First-principles data

crystal, symmetry, method, B0 [GPa]
KAlO2, Pna21, r2SCAN+rVV10, 76